Computed values

Crystal & Space group & Functional & Harmonic average of the effective mass of holes over crystal directions [m_e] \\
\hline
Cu4 In4 S4 Se3 Te1 & P1 & HSE06 & 0.293 \\